{"compound": "non-crystalline In-Zn oxide of metal composition In:Zn = 1:5", "system": "Zn atom (bonded to 4 O; 2.52 Å from the defect) at interstitial H (charge +1; as a hydroxyl; nearest metals Zn at 2.2 Å, Zn at 2.3 Å, Zn at 2.4 Å, Zn at 2.5 Å and Zn at 2.6 Å)", "method": "DFT-r2SCAN", "remark": "not checked against measurements; a learned potential made the glass; without the cell's charged background, about 0.2 eV higher per unit of positive charge; with the core hole its sign may differ", "Zn 1s binding energy shift in the initial-state approximation, relative to the Zn mean in the pristine film [eV]": 0.18, "initial-state chemical shift of the Zn 1s XPS binding energy from the same atom's defect-free value [eV]": 0.04}
{"compound": "amorphous Ga-Zn oxide (Ga:Zn = 1:5)", "system": "Zn atom (bonded to 4 O; 3.56 Å from the defect) at an O vacancy holding one H (charge +1; as H on metal; the missing O was bonded to 5 Zn; nearest metals Zn at 1.9 Å, Zn at 2.3 Å, Zn at 2.3 Å, Zn at 2.4 Å and Zn at 2.7 Å)", "method": "DFT-r2SCAN", "remark": "not checked against measurements; a learned potential made the glass; without the cell's charged background, about 0.2 eV higher per unit of positive charge; with the core hole its sign may differ", "Zn 1s binding energy shift in the initial-state approximation, relative to the Zn mean in the pristine film [eV]": -0.06, "initial-state chemical shift of the Zn 1s XPS binding energy from the same atom's defect-free value [eV]": 0.07}
{"compound": "amorphous In-Zn oxide (In:Zn = 1:3)", "system": "Zn atom (bonded to 4 O; 2.16 Å from the defect) at an O vacancy holding one H (charge +1; as H on metal; the missing O was bonded to 1 In and 3 Zn; nearest metals In at 1.8 Å, Zn at 2.1 Å, Zn at 2.2 Å, Zn at 2.2 Å and In at 3.3 Å)", "method": "DFT-r2SCAN", "remark": "not checked against measurements; a learned potential made the glass; without the cell's charged background, about 0.2 eV higher per unit of positive charge; with the core hole its sign may differ", "Zn 1s binding energy shift in the initial-state approximation, relative to the Zn mean in the pristine film [eV]": -0.41, "initial-state chemical shift of the Zn 1s XPS binding energy from the same atom's defect-free value [eV]": -0.20}
{"compound": "amorphous In-Ga-Zn oxide (In:Ga:Zn = 2:1:3)", "system": "Zn atom (bonded to 5 O; 3.58 Å from the defect) at interstitial H (charge -1; as a hydroxyl; nearest metals Zn at 2.4 Å, Ga at 2.5 Å, Ga at 2.5 Å, Ga at 2.6 Å and Zn at 3.3 Å)", "method": "DFT-r2SCAN", "remark": "not checked against measurements; a learned potential made the glass; metals trap two of the electrons, and in HSE06 such forms are almost never as stable as charge +1; includes a lasting rearrangement of the glass; without the cell's charged background, about 0.2 eV higher per unit of positive charge; with the core hole its sign may differ", "Zn 1s binding energy shift in the initial-state approximation, relative to the Zn mean in the pristine film [eV]": -0.39, "initial-state chemical shift of the Zn 1s XPS binding energy from the same atom's defect-free value [eV]": 0.19}